First-principles data

Compound, System, Theory, Wiberg bond order (WBO) of the scandium–nitrogen bond to the leaving group, Intrinsic atomic orbital (IAO) charge on the Sc center [e], q_IAO(leaving N) [e]
second saddle point along the reaction path for Sc–N bond rupture by HF in water-solvated ScCl2(H2O)-NHSc(OH)2(H2O) (cluster model for ScN), "3 further explicit waters, etchant at 1 mol/L, a path on which the metal first binds the new group; at this point: Sc-N breaks and 2 H transfers", ωB97M-V/SMD//B3LYP-D4, 0.25, 1.19, -0.95
intermediate in the aqueous cleavage of the Sc-N bond of ScF2(H2O)-NHSc(OH)2(H2O) (a cluster model of ScN) by H2O2 (keeping its O-O bond), "3 further explicit waters, etchant at 1 mol/L, a path on which the metal first binds the new group; at this point: with the bond whole and a new group other than water on the metal", ωB97M-V/SMD//B3LYP-D4, 0.47, 1.42, -0.99